Simulation summary

formula  symmetry  case  functional  remark  result
stannite copper zinc germanium sulfide  -  electrons  PBEsol on HSE06 bands + spin-orbit coupling  -  conductivity mass at 300 K (a) 0.22 m_e; conductivity mass at 300 K (c) 0.25 m_e
GaS (gallium(II) sulfide)  R-3m, #166  holes  PBEsol on HSE06 bands  -  conductivity mass at 300 K (a) 2.4 m_e; conductivity mass at 300 K (c) 0.21 m_e
wurtzite zinc oxide  P63mc, #186  holes  PBEsol on HSE06 bands + spin-orbit coupling  -  conductivity mass at 300 K 2.0 m_e; density of states mass of all valleys at 300 K 2.4 m_e; effective density of states at 300 K 9.3 ×10¹⁹ per cm³; modelled Seebeck coefficient at 1e18 per cm3 at 300 K 590 μV/K; electronic permittivity 4.10; static permittivity 9.2
geikielite (magnesium titanate)  -  electrons  PBEsol on HSE06 bands  At their thermal speed the carriers would travel less than 0.5 nm between collisions, so transport in bands, which the calculation assumes, doesn't hold  conductivity mass at 300 K (a) 3.6 m_e; conductivity mass at 300 K (c) 10 m_e